Simulation summary

alpha-Al$_{2}$O$_{3}$
functional: HSE06
formation energy: -3.15 eV/atom
observed: formation enthalpy = -1675.7 kJ/mol, or -3.4735 eV/atom (rhombohedral, 298 K)

Ba3V2O8 (space group R-3m)
functional: LDA
formation energy: -3.19 eV/atom

rock-salt ScN (space group Fm-3m)
functional: vdW-DF2
formation energy: -2.02 eV/atom
observed: formation enthalpy = -285 kJ/mol, or -1.48 eV/atom (298 K)

chalcopyrite InCuSe$_{2}$ (space group I$\bar{4}$2d)
functional: PBE+D3
formation energy: -0.37 eV/atom
observed: formation enthalpy = -200 kJ/mol

Na$_{2}$B$_{8}$O$_{13}$ (space group P2$_{1}$/c)
functional: HSE06
formation energy: -2.50 eV/atom
observed: formation enthalpy = -5902.8 kJ/mol (298 K)

CsGeB$_{3}$O$_{7}$ (space group Pna2$_{1}$)
functional: PBE
formation energy: -2.23 eV/atom

berndtite (SnS$_{2}$) (space group P$\bar{3}$m1)
functional: PBE+D3
formation energy: -0.45 eV/atom
observed: formation enthalpy = -40 kcal/mol (berndtite)

Al$_{2}$Ce (space group Fd$\bar{3}$m)
functional: rev-vdW-DF2
formation energy: -0.45 eV/atom
observed: formation enthalpy = -39 kcal/mol, or -0.564 eV/atom (298 K)

NdTe$_{2}$ (space group P4/nmm)
functional: HSE06
formation energy: -1.47 eV/atom

Fe$_{4}$LaSb$_{12}$ (space group Im$\bar{3}$)
functional: r2SCAN+rVV10, corrected for spin-orbit coupling
formation energy: -0.16 eV/atom

Os2Si3 (space group Pbcn)
functional: r2SCAN+rVV10
formation energy: -0.45 eV/atom
observed: formation enthalpy = -49.5 kcal/mol, or -0.429 eV/atom (298 K)

Rh2Si (space group Pnma)
functional: PET-MAD (a learned potential that was trained on r2SCAN), at its own relaxed structure and not DFT's
formation energy: -0.75 eV/atom

K$_{3}$B$_{6}$O$_{10}$Cl (space group R3m)
functional: LDA
formation energy: -2.67 eV/atom

Cd$_{2}$SrSb$_{2}$ (space group P$\bar{3}$m1)
functional: vdW-DF2
formation energy: -0.51 eV/atom

Cu6Sn5 (space group C2/c)
functional: r2SCAN+rVV10, corrected for spin-orbit coupling
formation energy: 0.00 eV/atom
observed: formation enthalpy = -77.4 kJ/mol (η', 298 K)

CuLaOTe (space group P4/nmm)
functional: r2SCAN+rVV10, corrected for spin-orbit coupling
formation energy: -2.10 eV/atom